Simulation summary

When the zirconium arsenide Zr2As (space group I4/mmm) is calculated with PET-OMat-S (machine-learned potential), the shear modulus (Hill average) is 58.96 GPa, the Young's modulus (Hill average) is 152.0 GPa, the elastic constant C11 is 181.0 GPa, the elastic constant C12 is 110.2 GPa, the elastic constant C13 is 68.59 GPa and the elastic constant C33 is 224.0 GPa.
When the barium lead selenide BaPbSe2 (space group R-3m) is calculated with DFT-r2SCAN (remark: without LO-TO splitting), the highest zone-center phonon is 142 cm-1.